Calculations on the (100) surface plane of GeSiO4 (P-421m) (8.6 Å film) with r²SCAN yield a CBM depth below vacuum of 5.2 eV. Calculations on the (100) surface plane of VNbO4 (Imm2) (4.0 Å film) with r2SCAN+rVV10 yield a largest local spin magnetic moment μ_spin of 1.722 Bohr magnetons. Calculations on HfSeS (C2/m) with LDA yield a volume per atom of 22 A^3/atom. Calculations on Ta2WMo2C5 (P3m1) with vdW-DF-cx yield an electronic density of states near the Fermi level (within about 0.4 eV) of 0.412 states/eV per atom. Calculations on Ga replacing Ge (site 1 of 3) in SnGe3C4 (Pm) (1 in 12) with PET-OMAD-S (machine-learned potential) yield a substitutional energy of -0.1 eV. Calculations on zinc-blende cadmium(II) telluride with Stillinger-Weber (force field) yield a highest Gamma-point phonon wavenumber of the calculated cell of 203.8 cm⁻¹. With PET-OMAD-S (machine-learned potential), we obtain for a 2D slab of MoSeTe (P3m1) (1 layer) (remark: doubtful: it includes the strain energy of another functional's geometry) a heat of formation of -0.4 eV atom⁻¹. Calculations on Al3GaN4 (P-43m) with PBE yield a ρ of 3.929 g/cm^3, a ⟨dNN⟩ of 1.914 angstrom, a cell parameter a of 4.437 angstrom, an average nearest-neighbor distance around Ga (CN = 4) of 1.968 angstrom and an average nearest-neighbor distance around Al (CN = 4) of 1.906 angstrom. In the lab, Si3N4 (phase not stated) shows a mean surface energy of 1.8 J/m² (clean powder). Calculations on the (0001) surface plane of beta-trisilicon tetranitride (P63/m) (5.8 Å film) with PET-MAD-S 1.6 (machine-learned potential) yield a surface formation energy of 2.9 J/m². With PBEsol, we obtain for the (100) surface plane of AISe (P4/nmm) (5.9 Å film) a ⟨dNN⟩ of 2.666 angstrom, a film thickness measured between the outermost atomic centers of 4.083 angstrom and a closest atom–atom distance of 2.567 angstrom. With LDA, we obtain for the (100) surface of CaBGeP (P4/nmm) (8.0 Å film) (remark: doubtful) an electronic density of states near the Fermi level (within about 0.2 eV) of 0.276 states/eV per atom. Calculations on a neutral vacant Ga site in InGaO3 (R32) (40-atom cell) with PBE yield a total magnetic moment per cell of 3 Bohr magnetons and a largest local spin magnetic moment μ_spin of 0.353 Bohr magnetons. Calculations on Sc3GaAl4N8 (R-3m) with PBEsol yield an effective mass of electrons of 0.37 mₑ. With MACE-MPA-0+D3(BJ) (machine-learned potential), we obtain for HfZrTiSiO8 (I-4m2) a Hill-averaged shear modulus GH of 71.82 GPa, a polycrystalline Young's modulus (Hill) of 193.1 GPa, an elastic stiffness c11 of 363.9 GPa, an elastic stiffness c12 of 82.79 GPa, an elastic stiffness c13 of 141.2 GPa and an elastic stiffness c33 of 425.8 GPa. Calculations on Mg5CdO6 (C2/m) with RPBE yield a calculated largest spacing between adjacent energy levels near the Fermi level of 2.906 eV and a calculated occupied-unoccupied gap of 2.906 eV. With SCAN, we obtain for CuPt (P4/mmm) a calculated energy band gap of 0.0 eV.